First-principles data

SrCd2Sb2 [P-3m1]; MS2 (remark: doubtful: it includes the strain energy of another functional's geometry); energy of formation: -0.51 eV/atom
PdAu8 [No. 139]; SG4; energy of formation: -0.04 eV/atom
In2Sc3BN6 [No. 6]; MACE-MPA-0+D3(BJ) (machine-learned potential); energy of formation: -0.94 eV/atom
Ca2ZnIn2 [No. 12]; r2SCAN+SOC; energy of formation: -0.48 eV/atom
Ni12AlBi3 [No. 123]; vdW-DF-C09 (remark: doubtful: it includes the strain energy of another functional's geometry); energy of formation: 0.09 eV/atom
WTiPt2 [No. 65]; SevenNet-l3i5 (machine-learned potential); energy of formation: -0.59 eV/atom
U3Ru2NiAl3 [No. 189]; GGA-PBEsol; energy of formation: -0.26 eV/atom
Hf2V3Os [No. 166]; MACE-MPA-0 (machine-learned potential); energy of formation: -0.32 eV/atom